{"formula": "ScCu2GaO4", "sg": "P-3m1", "case": "biaxially strained by +1.5% in the (0001) plane", "xc": "r2SCAN meta-GGA", "lowest optical-branch frequency at the BZ center (negative for an imaginary mode) [cm^-1]": 51.73}
{"formula": "Mn3Ni2AgP3", "sg": "Amm2", "xc": "DFT (PBEsol)", "volume per atom [Å³/atom]": 12}
{"formula": "Ge5STe4", "sg": "Cm", "xc": "GLLB-SC", "harmonic mean of the directional hole effective masses [m0]": 0.313}
{"formula": "MoSiC2", "sg": "P3m1", "case": "biaxially strained by +1.5% in the (0001) plane", "xc": "PET-OMat-S (machine-learned potential)", "volume per atom [Å³/atom]": 12}
{"formula": "lanthanum aluminate (LaAlO3)", "sg": "I4/mcm", "case": "uniaxially strained by +1% along [001]", "xc": "RPBE", "strain energy E_s [meV/atom]": 0.577, "tension-positive uniaxial stress [GPa]": 2.098}
{"formula": "HfMo2", "sg": "Fd-3m", "case": "uniaxially strained by +0.5% along [110]", "xc": "revPBE", "N(E) within ~0.2 eV of E_F [states/eV per atom]": 0.528}
{"formula": "Cd2ZnTe3", "sg": "Cm", "case": "uniaxially strained by +1% along [001]", "xc": "HSE06@PBE", "calculated energy band gap [eV]": 1.3}
{"formula": "Ga2ScN3", "sg": "P63mc", "case": "uniaxially strained by +1.6% along [11-20]", "xc": "DFT (PBE)", "strain energy E_s [meV/atom]": 2.089, "tension-positive uniaxial stress [GPa]": 3.243}
{"formula": "Ti2AlC MAX phase", "sg": "P63/mmc", "case": "at 9 GPa", "xc": "DFT (PBE)", "lowest optical-branch frequency at the BZ center (negative for an imaginary mode) [cm^-1]": 104.7}
{"formula": "TaCrMo2N4", "sg": "P-6m2", "case": "uniaxially strained by -1.5% along [11-20]", "xc": "DFT (PBEsol)", "N(E) within ~0.2 eV of E_F [states/eV per atom]": 0.457, "strain energy E_s [meV/atom]": 3.600, "tension-positive uniaxial stress [GPa]": -8.181}
{"formula": "ZrSiN2", "sg": "Pmmn", "xc": "PET-OMat-S (machine-learned potential)", "lowest optical-branch frequency at the BZ center (negative for an imaginary mode) [cm^-1]": -447.2}
{"formula": "VSSe", "case": "atomically thin sheet", "xc": "MS2", "IP [eV]": 6.0}
{"formula": "TiCo", "sg": "Pm-3m", "case": "biaxially strained by -1.5% in the (001) plane", "xc": "PET-OMat-S (machine-learned potential)", "strain energy E_s [meV/atom]": 3.640, "⟨σ_∥⟩ (tension positive) [GPa]": -2.642}
{"formula": "MgCd2ZnO4", "sg": "P3m1", "xc": "DFT (PBE)", "electron effective mass m* [m0]": 0.12}
{"formula": "WTi3O8", "sg": "C2/m", "xc": "DFT (PBEsol)", "remark": "doubtful: the run may have ended in a false, metastable or unconverged electronic or spin state", "spin polarisation of the electronic states near the Fermi level [%]": 11.16, "maximum local spin moment [Bohr magnetons]": 0.145}
{"formula": "Ni2GeSi", "sg": "P4/mmm", "xc": "DFT (PBE)", "lattice parameter a [Å]": 2.781, "lattice parameter c [Å]": 6.570, "calculated density [g/cc]": 7.125, "⟨d_NN⟩ [Å]": 2.479}